Calculated properties

At the r²SCAN + spin-orbit coupling level, C26H20B2F8N8Pd (space group P-1) shows a valence-band spin splitting of 0.00 meV, a spin-splitting parameter α of the valence band of 0.00 eV Å, a conduction-electron spin splitting of 0.00 meV and a k-linear conduction-band spin-splitting coefficient of 0.00 eV Å. At the r²SCAN + spin-orbit coupling level, C4H5ON2I (space group P-1) shows a valence-band spin splitting of 0.00 meV, a spin-splitting parameter α of the valence band of 0.00 eV Å, a conduction-electron spin splitting of 0.00 meV and a k-linear conduction-band spin-splitting coefficient of 0.00 eV Å. According to r²SCAN + spin-orbit coupling, CaGa2SnO6 (space group R-3) has a valence-band spin splitting of 0.00 meV, a spin-splitting parameter α of the valence band of 0.00 eV Å, a conduction-electron spin splitting of 0.00 meV and a k-linear conduction-band spin-splitting coefficient of 0.00 eV Å. At the r²SCAN + spin-orbit coupling level, AgMg2F5 (space group Cmcm) shows a valence-band spin splitting of 0.00 meV, a spin-splitting parameter α of the valence band of 0.00 eV Å, a conduction-electron spin splitting of 0.00 meV and a k-linear conduction-band spin-splitting coefficient of 0.00 eV Å. According to r²SCAN + spin-orbit coupling, ordered LaI0.5Br2.5 (space group Pm) has a valence-band spin splitting of 0.00 meV and a conduction-electron spin splitting of 10 meV. At the r²SCAN + spin-orbit coupling level, C12H11N3OS (space group P-1) shows a valence-band spin splitting of 0.00 meV, a spin-splitting parameter α of the valence band of 0.00 eV Å, a conduction-electron spin splitting of 0.00 meV and a k-linear conduction-band spin-splitting coefficient of 0.00 eV Å. According to r²SCAN + spin-orbit coupling, Tl4InCl5 (space group I4) has a valence-band spin splitting of 3 meV, a spin-splitting parameter α of the valence band of 0.06 eV Å and a conduction-electron spin splitting of 290 meV. According to r²SCAN + spin-orbit coupling, RbAuThS3 (space group Cmcm) has a valence-band spin splitting of 0.00 meV, a spin-splitting parameter α of the valence band of 0.00 eV Å, a conduction-electron spin splitting of 0.00 meV and a k-linear conduction-band spin-splitting coefficient of 0.00 eV Å. According to r²SCAN + spin-orbit coupling, C8H12O2 (space group P2_1/c) has a valence-band spin splitting of 0.00 meV, a spin-splitting parameter α of the valence band of 0.00 eV Å, a conduction-electron spin splitting of 0.00 meV and a k-linear conduction-band spin-splitting coefficient of 0.00 eV Å. At the r²SCAN + spin-orbit coupling level, Cs2RbHgH5 (space group I4/mcm) shows a valence-band spin splitting of 0.00 meV, a spin-splitting parameter α of the valence band of 0.00 eV Å, a conduction-electron spin splitting of 0.00 meV and a k-linear conduction-band spin-splitting coefficient of 0.00 eV Å. According to r²SCAN + spin-orbit coupling, cubic perovskite CsCdBr3 (space group Pm-3m) has a valence-band spin splitting of 0.00 meV, a spin-splitting parameter α of the valence band of 0.00 eV Å, a conduction-electron spin splitting of 0.00 meV and a k-linear conduction-band spin-splitting coefficient of 0.00 eV Å. According to r²SCAN + spin-orbit coupling, K2ZnSiSe4 (space group Fddd) has a valence-band spin splitting of 0.00 meV, a spin-splitting parameter α of the valence band of 0.00 eV Å, a conduction-electron spin splitting of 0.00 meV and a k-linear conduction-band spin-splitting coefficient of 0.00 eV Å. According to r²SCAN + spin-orbit coupling, BeC4O4·4H2O (space group Cmcm) has a valence-band spin splitting of 0.00 meV, a spin-splitting parameter α of the valence band of 0.00 eV Å, a conduction-electron spin splitting of 0.00 meV and a k-linear conduction-band spin-splitting coefficient of 0.00 eV Å. At the r²SCAN + spin-orbit coupling level, delafossite CuInO2 (space group R-3m) shows a valence-band spin splitting of 0.00 meV, a spin-splitting parameter α of the valence band of 0.00 eV Å, a conduction-electron spin splitting of 0.00 meV and a k-linear conduction-band spin-splitting coefficient of 0.00 eV Å. According to r²SCAN + spin-orbit coupling, Ca3BiP (space group P21/m) has a valence-band spin splitting of 0.00 meV, a spin-splitting parameter α of the valence band of 0.00 eV Å, a conduction-electron spin splitting of 0.00 meV and a k-linear conduction-band spin-splitting coefficient of 0.00 eV Å. At the r²SCAN + spin-orbit coupling level, Rb3AsF6 (space group R3) shows a valence-band spin splitting of 0.00 meV, a conduction-electron spin splitting of 12 meV and a k-linear conduction-band spin-splitting coefficient of 0.09 eV Å.